Formula  Space group  Functional  Result
monoclinic BaZrGe2O7  C2  DFT-r2SCAN  mean Bader basin volume (Ba) 23.3 Å³; mean Bader basin volume (Zr) 10.5 Å³; mean Bader basin volume (Ge) 8.1 Å³; mean Bader basin volume (O) 15.7 Å³
orthorhombic V2O3F  Cmcm  r2SCAN+U  energy of formation -2.67 eV/atom
cubic Mn2CrGa  Fm-3m  DFT-r2SCAN  shear modulus 50.6 GPa; Young's modulus 129 GPa; Poisson ratio 0.27; density 6.64 g/cm³; hydrostatic bulk modulus 93.6 GPa; universal anisotropy index 3.2
hexagonal Y3Mg2Pt3  P6_3/mcm  DFT-r2SCAN  elastic constant (C11) 128 GPa; elastic constant (C12) 64.5 GPa; elastic constant (C13) 52.2 GPa; elastic constant (C33) 129 GPa; elastic constant (C44) 20.0 GPa